SiHCl3 adsorbed on fluorinated bixbyite In2O3(111) with 3.4 bridging F per nm², 0.56 intact molecules per nm² / r2SCAN+rVV10 (remark: at best metastable, as a reacted form is lower in r2SCAN+rVV10) / energy cost of deforming the surface to its adsorbed geometry 0.93 eV / distortion energy of the adsorbate, E_dist,ads 2.43 eV / adsorbate-surface interaction energy E_int at the adsorbed geometry -4.41 eV / nonlocal vdW term of the adsorption energy -0.45 eV / adsorption ΔZPE 0.03 eV / highest harmonic wavenumber of the adsorbate 1539 cm-1